Within transition-state theory on rev-vdW-DF2//r2SCAN+rVV10, the reaction Mo(MeCp)(CO)(NO)* + H2 → MoH(CO)(NO)* + MeCpH on amorphous MoO3 with 4.1 OH per nm² (a model of molybdenum's native oxide), carrying the product of Mo(MeCp)(CO)2(NO) → Mo(MeCp)(CO)(NO)* + CO (surface cell area 1.46 nm², p = 10 Pa) (remark: not checked against measurements; a higher saddle may lie on the way; a lower path may exist; a spin crossing wasn't calculated; one patch of a glass that a learned potential made; the precursor's own reaction is doubtful) is found to have a Arrhenius activation energy of the reaction from the adsorbed state (250 °C) of 1.63 eV, a log10 of the rate constant of the reaction from the adsorbed state in s⁻¹ (250 °C) of -4.1, a log10 of the reverse rate constant in s⁻¹ (250 °C) of 4.0 and a log10 of the reaction probability per collision (250 °C) of -17.4.
Within transition-state theory on optB88-vdW//r2SCAN+rVV10, the reaction Hf(NMe2)4 → Hf(NMe2)3* + NMe2* (Hf(NMe2)4 = tetrakis(dimethylamido)hafnium) at a full inhibitor layer of CF3C2H4SH (bound by CF3C2H4SH → C3H4SF3* + ½ H2; 5.7 per nm²), less one molecule per cell, on clean Ru(0001) (surface cell area 1.57 nm², p = 10 Pa) (remark: not checked against measurements; a surface atom is drawn up, over an unknown barrier; from a constrained structure, not a true saddle; the final products' energy is unknown; the reference layer relaxed to a lower form; with estimated vibrations) is found to have a log10 of the net rate per site in s⁻¹, ignoring competing reactions (150 °C) of -70.9, a log10 of the net rate per site in s⁻¹, ignoring competing reactions (250 °C) of -58.7 and a log10 of the net rate per site in s⁻¹, ignoring competing reactions (350 °C) of -50.3.
The reaction Ru(EtCp)2 → Ru(EtCp)* + EtCp* (Ru(EtCp)2 = bis(ethylcyclopentadienyl)ruthenium) at a full inhibitor layer of trimethoxy(propyl)silane (bound by Si(nPr)(OMe)3 → SiC6H15O3* + ½ H2; 1.4 per nm²) on bare Co(0001) (1.47 nm² cell, gas at 10 Pa) was studied in transition-state theory on r2SCAN+rVV10 (remark: not checked against measurements; from a constrained structure, not a true saddle; the product can fall back, so it assumes a further step that takes 1 s; with estimated vibrations), where its log10 of the net rate per site in s⁻¹, ignoring competing reactions (150 °C) equals -2.6, its log10 of the net rate per site in s⁻¹, ignoring competing reactions (250 °C) equals -4.4 and its log10 of the net rate per site in s⁻¹, ignoring competing reactions (350 °C) equals -5.8.
The reaction [C5H4N]* + MoO2Cl2 → Cl* + [C5H4N]MoO2Cl* at a full inhibitor layer of pyridine (bound by pyridine → C5H4N* + ½ H2; 4.5 per nm²) on TiN (100), bare (surface cell area 1.78 nm², p = 10 Pa) was studied in transition-state theory on optB88-vdW//r2SCAN+rVV10 (remark: not checked against measurements; from a constrained structure, not a true saddle; the adsorbed precursor is ionized, so this holds only at about one per cell; the top may be a constrained point on the way into the layer; with estimated vibrations), where its log10 of the rate constant of the reaction from the adsorbed state in s⁻¹ (400 °C) equals -5.5.